Simulation summary

r2SCAN+rVV10 run on amorphous Al2O3 with 7.2 OH/nm², WOCl4 adsorbed on a full inhibitor layer of aniline (bound by aniline + OH* → C6H6N* + H2O; 4.5 per nm²), less one molecule per cell,, simulation cell cross-section 1.11 nm² (remark: not checked against measurements; one patch of a glass that a learned potential made; the slab has a lower form) finished: molecular ΔE_ads (negative for binding) = -0.75 eV
transition-state theory on rev-vdW-DF2//r2SCAN+rVV10 run on W native oxide, modeled as a-WO3 with 4.1 OH/nm², MoCl5 adsorbed on a full inhibitor layer of 3-hexyne (bound by hexyne + H* → C6H11*; 2.7 per nm²), simulation cell cross-section 1.46 nm² (remark: not checked against measurements; one patch of a glass that a learned potential made; with estimated vibrations) finished: Arrhenius activation energy of molecular desorption at 400 °C = 0.52 eV, log10 k_des (k_des in s⁻¹) for desorption of the intact molecule at 250 °C = 11.5, log10 k_des (k_des in s⁻¹) for desorption of the intact molecule at 400 °C = 12.6
transition-state theory on optB88-vdW//r2SCAN+rVV10 run on bare Co(0001), reaction Ru(tmm)(CO)3 → C7H5O3Ru* + H* (by C-H scission; Ru(tmm)(CO)3 = tricarbonyl(trimethylenemethane)ruthenium) at a full inhibitor layer of butylphosphonic acid (bound by BuPO3H2 → PC4H10O3* + ½ H2; 5.4 per nm²), 1.47 nm² cell, gas at 10 Pa (remark: not checked against measurements; from a constrained structure, not a true saddle; the inhibitors move aside, over an unknown barrier; with estimated vibrations) finished: log10[k(250 °C)/s⁻¹] for the adsorbed precursor state reacting = -63.9
rev-vdW-DF2//r2SCAN+rVV10 run on bare TiN(100), reaction Ru(chd)(CO)3 → C9H7O3Ru* + H* (by C-H scission, on the surface's metal atoms; Ru(chd)(CO)3 = tricarbonyl(1,3-cyclohexadiene)ruthenium) at a full inhibitor layer of aniline (bound by aniline → C6H6N* + ½ H2; 4.5 per nm²), less one molecule per cell,, 1.78 nm² cell (remark: not checked against measurements; from a constrained structure, not a true saddle) finished: ΔE‡ relative to the separated reactants = 2.06 eV, ΔE‡ (from the adsorbed state) = 2.57 eV, shift of the transition-state energy by the inhibitor, inhibited less uninhibited surface, each at its best site = 1.92 eV
transition-state theory on rev-vdW-DF2//r2SCAN+rVV10 run on amorphous SiO2 with 4.1 OH/nm², reaction O-H* + Hf(NMe2)4 → O-Hf(NMe2)3* + HNMe2 (Hf(NMe2)4 = tetrakis(dimethylamido)hafnium) at a full inhibitor layer of (dimethylamino)dimethyl(octyl)silane (bound by SiMe2(nOct)(NMe2) + H* → SiC10H23* + C2H7N; 2.8 per nm²), at a gas pressure of 10 Pa, in a 1.45 nm² simulation cell (remark: not checked against measurements; a higher saddle may lie on the way; an unconfirmed saddle; one patch of a glass that a learned potential made; the separated products may be too high; the slab has a lower form; with estimated vibrations) finished: log10(net TOF / s⁻¹) at 150 °C, without competing reactions = -31.4, log10(net TOF / s⁻¹) at 250 °C, without competing reactions = -26.5, log10(net TOF / s⁻¹) at 350 °C, without competing reactions = -23.1
optB88-vdW//r2SCAN+rVV10 run on Ru(0001) (clean surface), reaction Ru(EtCp)2 → C14H17Ru* + H* (by C-H scission; Ru(EtCp)2 = bis(ethylcyclopentadienyl)ruthenium) at a full inhibitor layer of benzoic acid (bound by PhCOOH → C7H5O2* + ½ H2; 1.9 per nm²), simulation cell cross-section 1.57 nm² (remark: not checked against measurements; the inhibitors move aside, over an unknown barrier) finished: ΔE‡ relative to the separated reactants = 0.75 eV, ΔE‡ (from the adsorbed state) = 1.87 eV, shift of the transition-state energy by the inhibitor, inhibited less uninhibited surface, each at its best site = 2.42 eV, reaction energy from the separated reactants to the adsorbed products = 0.51 eV
optB88-vdW//r2SCAN+rVV10 run on amorphous MoO3 with 4.1 OH per nm² (a model of molybdenum's native oxide), reaction [C5H5N]* + Ru(tmm)(CO)3 → [C5H5N]Ru(tmm)(CO)2* + CO (Ru(tmm)(CO)3 = tricarbonyl(trimethylenemethane)ruthenium) at a full inhibitor layer of pyridine (bound by pyridine → C5H4N* + H*; 2.0 per nm²), less one molecule per cell,, 1.46 nm² cell (remark: not checked against measurements; one patch of a glass that a learned potential made) finished: reaction energy from the separated reactants to the adsorbed products = 1.03 eV
optB88-vdW//r2SCAN+rVV10 run on bare W(110), reaction MoO2Br2 → MoO2Br* + Br*, 1.13 nm² cell (remark: r2SCAN+rVV10 missed its lab check on barriers; a higher saddle may lie on the way; a lower, reacted state exists; the saddle may be that of another motion) finished: ΔE‡ (from the adsorbed state) = -0.03 eV
r2SCAN+rVV10 run on Cu(111) (clean surface), reaction Ru(tmm)(CO)3 → Ru(tmm)(CO)2* + CO* (Ru(tmm)(CO)3 = tricarbonyl(trimethylenemethane)ruthenium) at a full inhibitor layer of isopropanol (bound by iPrOH → C3H7O* + ½ H2; 3.4 per nm²), less one molecule per cell,, simulation cell cross-section 1.48 nm² (remark: not checked against measurements; the inhibitors move aside, over an unknown barrier; the top may be a constrained point on the way into the layer) finished: ΔE‡ relative to the separated reactants = -0.03 eV, shift of the transition-state energy by the inhibitor, inhibited less uninhibited surface, each at its best site = 0.59 eV
RPBE//r2SCAN+rVV10 run on native-oxide model for ruthenium consisting of a disordered RuO2 layer on Ru(0001) with 3.8 OH per square nanometre, reaction HfCpCl3 → Hf(C5H5)Cl2* + Cl* (HfCpCl3 = trichloro(cyclopentadienyl)hafnium), simulation cell cross-section 1.57 nm² (remark: r2SCAN+rVV10 missed its lab check on barriers; an unconfirmed saddle; its electronic state is in doubt; one patch of a glass that a learned potential made) finished: ΔE‡ relative to the separated reactants = 0.65 eV
r2SCAN+rVV10 run on amorphous Si3N4, surface groups: 4.3 NH2/nm² + 4.3 NH/nm², bis(ethylcyclopentadienyl)ruthenium adsorbed on a full inhibitor layer of phenol (bound by phenol → C6H5O* + H*; 1.7 per nm²), simulation cell cross-section 1.16 nm² (remark: one patch of a glass that a learned potential made; the slab has a lower form) finished: smallest adsorbate–substrate H–H separation = 2.01 angstrom, z-position of the precursor Ru relative to the top heavy atom of the undisturbed layer = -1.1 angstrom, total Bader charge of the adsorbed molecule = -0.01 e
transition-state theory on rev-vdW-DF2//r2SCAN+rVV10 run on distorted cubic TaN(100), bare, reaction Hf(NMe2)4 → C8H23HfN4* + H* (by C-H scission, on the surface's metal atoms; Hf(NMe2)4 = tetrakis(dimethylamido)hafnium) at a full inhibitor layer of aniline (bound by aniline → C6H6N* + ½ H2; 3.9 per nm²), less one molecule per cell,, at a gas pressure of 10 Pa, in a 1.54 nm² simulation cell (remark: not checked against measurements; from a constrained structure, not a true saddle; its electronic state is in doubt; the ideal slab's distortion is peculiar to this cell; with estimated vibrations) finished: log10(net TOF / s⁻¹) at 150 °C, without competing reactions = -14.1, log10(net TOF / s⁻¹) at 250 °C, without competing reactions = -13.1, log10(net TOF / s⁻¹) at 350 °C, without competing reactions = -12.3
optB88-vdW//r2SCAN+rVV10 run on wurtzite CoO(0001) with 5.7 bridging OH per nm² (a model of native cobalt oxide), reaction [C2H5O]* + Hf(NMe2)4 → NMe2* + [C2H5O]Hf(NMe2)3 (Hf(NMe2)4 = tetrakis(dimethylamido)hafnium) at a full inhibitor layer of ethanol (bound by EtOH + OH* → C2H5O* + H2O; 5.7 per nm²), less one molecule per cell,, simulation cell cross-section 1.40 nm² (remark: not checked against measurements; other bonds change too; this method nearly closes the oxide's gap) finished: reaction energy to the fully separated products, referenced to the separated reactants = 0.10 eV
transition-state theory on rev-vdW-DF2//r2SCAN+rVV10 run on Pt(111) (clean surface), reaction [C4H9S]* + MoCl5 → Cl* + [C4H9S]MoCl4 at a full inhibitor layer of butanethiol (bound by BuSH → C4H9S* + ½ H2; 5.4 per nm²), at a gas pressure of 10 Pa, in a 1.67 nm² simulation cell (remark: not checked against measurements; a lower path may exist; each molecule is taken to wait as the bound ion; from a constrained structure, not a true saddle; its electronic state is in doubt; the adsorbed precursor is ionized, so this holds only at about one per cell; the separated products may be too high; the top may be a constrained point on the way into the layer; with estimated vibrations) finished: log10(net TOF / s⁻¹) at 250 °C, without competing reactions = -14.1, log10(net TOF / s⁻¹) at 400 °C, without competing reactions = -11.2, log10(net TOF / s⁻¹) at 550 °C, without competing reactions = -9.4
transition-state theory on r2SCAN+rVV10 run on O-precovered Mo(110) (θ = 0.5 ML, threefold hollows, 2×1 structure), reaction MoO2Cl2 → MoOCl2* + O*, at a gas pressure of 10 Pa, in a 1.12 nm² simulation cell (remark: this method missed its lab check on sticking probabilities; a bond of the adsorbed molecule is much longer than in the gas; a higher saddle may lie on the way; the product can fall back, so it assumes a further step that takes 1 s; with estimated vibrations) finished: log10(net TOF / s⁻¹) at 150 °C, without competing reactions = 1.9, log10(net TOF / s⁻¹) at 250 °C, without competing reactions = 1.6, log10(net TOF / s⁻¹) at 350 °C, without competing reactions = 1.3, log10(net TOF / s⁻¹) at 450 °C, without competing reactions = 1.2
transition-state theory on r2SCAN+rVV10 run on amorphous HfO2 with 6.7 OH per nm², reaction [C2H5O]* + Hf(NEtMe)4 → NEtMe* + [C2H5O]Hf(NEtMe)3 (Hf(NEtMe)4 = tetrakis(ethylmethylamido)hafnium) at a full inhibitor layer of ethanol (bound by EtOH + OH* → C2H5O* + H2O; 5.9 per nm²), less one molecule per cell,, 1.19 nm² cell, gas at 10 Pa (remark: not checked against measurements; crowded by its periodic images; from a constrained structure, not a true saddle; one patch of a glass that a learned potential made; with estimated vibrations) finished: Arrhenius activation energy of the reaction from the adsorbed state at 250 °C = 2.03 eV, log₁₀ of the Arrhenius prefactor for the surface reaction starting from the adsorbed state, in s⁻¹, at 250 °C = 12.0, log10[k(250 °C)/s⁻¹] for the adsorbed precursor state reacting = -7.6